Calculated properties

Calculations on alpha-germanium monotelluride with r2SCAN+D4 yield a barrier height for layer gliding of 13.29 meV Å⁻².

Calculations on Bi2GeTe4 (No. 166) with r2SCAN+rVV10 yield a barrier height for layer gliding of 2.32 meV Å⁻² and an interlayer slip barrier (harder-to-shear interface if there are two) of 2.32 meV Å⁻².

With r2SCAN+rVV10, we obtain for FeSb2Se4 (C2/m) a barrier height for layer gliding of 4.04 meV Å⁻² and an interlayer slip barrier (harder-to-shear interface if there are two) of 4.04 meV Å⁻².

Calculations on hafnium triselenide (No. 11) with r2SCAN+D4 yield a barrier height for layer gliding of 2.18 meV Å⁻² and an interlayer slip barrier (harder-to-shear interface if there are two) of 2.18 meV Å⁻².